We ran r²SCAN on Rh4As4SO3 [Cm] (remark: without LO-TO splitting) and found that its top zone-centre optical mode is 593 cm⁻¹.
We ran r²SCAN on cubic Ca3GaO [#221] ((001)-plane biaxial strain: +1.6%) (remark: doubtful: the k-mesh, or the interpolation on it, may be too coarse; without LO-TO splitting) and found that its top zone-centre optical mode is 337 cm⁻¹.
We ran r²SCAN on Au2InGaSe4 [I-4] (remark: without LO-TO splitting) and found that its top zone-centre optical mode is 228 cm⁻¹.
When monoclinic Bi3K3SSe3Te2 [#8] is calculated with PBEsol (remark: without LO-TO splitting), the top zone-centre optical mode is 194 cm⁻¹.
When Ga2SbSe4 [I4/m] (on the lattice of Ga2SbS4) is calculated with PET-OMAD-S (machine-learned potential) (remark: without LO-TO splitting), the top zone-centre optical mode is 293 cm⁻¹.
We ran HSE06 on Hf2TiNbN [P4/mmm] (remark: without LO-TO splitting) and found that its top zone-centre optical mode is 569 cm⁻¹.
When tetragonal CaMgS2 [#123] is calculated with PBEsol (remark: without LO-TO splitting), the top zone-centre optical mode is 322 cm⁻¹.
We ran HSE06 on CsGeSbI6 [P312] (remark: without LO-TO splitting) and found that its top zone-centre optical mode is 163 cm⁻¹.
When tetragonal AgBiF4 [#141] ((001)-plane biaxial strain: +0.8%) is calculated with PET-MAD-S 1.6 (machine-learned potential) (remark: without LO-TO splitting), the top zone-centre optical mode is 419 cm⁻¹.
We ran r²SCAN on tetragonal AgBaNaS4Sn [#82] (P = 2 GPa) (remark: without LO-TO splitting) and found that its top zone-centre optical mode is 361 cm⁻¹.
When orthorhombic NbNi2 [#63] is calculated with HSE06 (remark: doubtful; without LO-TO splitting), the top zone-centre optical mode is 255 cm⁻¹.
When orthorhombic O4SiSn [#65] (+1% [001] uniaxial strain) is calculated with PBEsol (remark: without LO-TO splitting), the top zone-centre optical mode is 824 cm⁻¹.
We ran PBEsol on rhombohedral Ca3S8SnSr3 [#166] (-1.5% [11-20] uniaxial strain) (remark: without LO-TO splitting) and found that its top zone-centre optical mode is 271 cm⁻¹.
We ran PET-OMAD-S (machine-learned potential) on orthorhombic Cd2HgSn2Te5 [#44] (remark: without LO-TO splitting) and found that its top zone-centre optical mode is 118 cm⁻¹.
We ran r²SCAN on monoclinic BaPbSr2Te4 [#10] (remark: without LO-TO splitting) and found that its top zone-centre optical mode is 135 cm⁻¹.
When hexagonal NRe3 [#187] is calculated with r²SCAN (remark: without LO-TO splitting), the top zone-centre optical mode is 527 cm⁻¹.